Simulation summary

| Compound | Space group | System | Theory | Result |
|---|---|---|---|---|
| TiNbW2N4 | Amm2 | neutral N interstitial, 24-atom cell, from the pure elements | PBEsol | formation energy E_f 4.00 eV |
| GaIn3Se2S2 | Cm, No. 8 | Bi_Se defect (next to 1 Ga and 2 In), 1/6 substitution | HSE06+D3(BJ) | calculated largest eigenvalue gap in the neighborhood of the Fermi level 0.538 eV; calculated E_gap (HOMO-LUMO) 0.493 eV; net μ_spin per cell 1 μB; max. atomic spin moment ms 0.254 μB |
| Ni2Rh4Ti2B(101) surface | I4/mmm, No. 139 | slab thickness = 13.2 Å | PBEsol | specific surface energy 2.49 J m⁻² |
| SnP2O6F2 | P-3, No. 147 | Ge_P defect, 1/6 substitution | r²SCAN+D3(BJ) | lattice parameter along the a axis 5.048 Å; length of lattice vector c 6.717 Å; average distance from the impurity site to the 4 nearest atoms 1.732 Å; relative change in volume per atom 2.501 % |
| Mo5W2Ta | P42/mmc, No. 131 | - | rev-vdW-DF2 | DOS within ~0.4 eV of EF 0.502 states/eV per atom |
| NiPdCoFe | P4mm, No. 99 | - | PET-OMat-S (machine-learned potential) | VRH shear modulus G 79.27 GPa; aggregate Young's modulus Y (VRH) 205.3 GPa; elastic tensor component C11 315.7 GPa; elastic tensor component C12 57.99 GPa; elastic tensor component C13 129.3 GPa; elastic tensor component C33 239.3 GPa |
| LiInSi2O6 | C2/c | (001) surface, 7.6 Å film | mBEEF | E_vac − E_VBM 6.43 eV |
| Zn2Cd3Se3Te2 | Cm, No. 8 | - | PBEsol | enthalpy of formation -0.50 eV/atom |